First-principles data

At the GGA-PBEsol level, cubic Li2AuIn (F-43m) shows a logarithmic mean energy of the phonons that couple of 9.7 meV, a London penetration depth without defects of 32 nm, a coherence length without defects of 3426 nm and a product of λ and the phonons' mean square energy of 166 meV².
At the GGA-PBEsol level, tetragonal La6InGa (P4/mmm) shows a logarithmic mean energy of the phonons that couple of 6.4 meV, a London penetration depth without defects of 84 nm, a coherence length without defects of 11 nm, a spread of the superconducting gap over the Fermi surface of 20 % and a product of λ and the phonons' mean square energy of 105 meV².